Formula, Space group, Case, Method, Remark, Result, observed
rutile TiO2, P42/mnm, -3% biaxial strain in the (001) plane, GFN1-xTB (tight binding), -, computed band gap 1.40 eV, "unstrained TiO2 (rutile, P42/mnm): band gap = 3.0 eV"
TaRu2Al, "P4/mmm, No. 123", sheared by +5.4% between the [100] and [001] axes, DFT-r2SCAN, without LO-TO splitting, maximum zone-center phonon frequency (no LO-TO splitting) 374 cm⁻¹, -